Compound; Case; Functional; Remark; Result
gas-phase reaction ZnCl(OMe) → ZnHCl + HCHO; -; PBE0-D3(BJ); not checked against measurements; "activation enthalpy at 298 K (one step) 152.9 kJ/mol; activation entropy at 298 K and 1 bar (one step) -9 J/(mol K)"
gas-phase reaction SiF3(NHiPr) → SiF3(NH2) + propene; -; transition-state theory on r²SCAN-D4//PBE0-D3(BJ); not checked against measurements; "log10 of the high-pressure rate constant in s⁻¹ (200 °C) -16.8; log10 of the high-pressure rate constant in s⁻¹ (300 °C) -11.5; log10 of the high-pressure rate constant in s⁻¹ (400 °C) -7.8"
Si–Ge bond cleavage in SiF3-GeH3 (a cluster model of SiGe) by HF in aqueous solution; 3 additional explicit water molecules, 1 M etchant, associative mechanism; r²SCAN-D4/SMD//B3LYP-D4; this method missed its lab check; Gibbs energy of the product complex relative to the separated reactants (25 °C) -88.2 kJ/mol
H_i at the Σ3 (112)[1-10] STGB in CsCl-type IrAl; one impurity atom per 0.88 nm²; r2SCAN meta-GGA; not checked against measurements; "Rice-Wang change in the work of separation per solute atom (negative if embrittling) (solute at its most stable site on either fracture surface) -1.38 eV; change in the work of separation per area (solute at its most stable site on either fracture surface) -0.25 J/m²; free-surface segregation energy from an interstitial site in bulk IrAl (negative if bound) (solute at its most stable site on either fracture surface) -2.43 eV"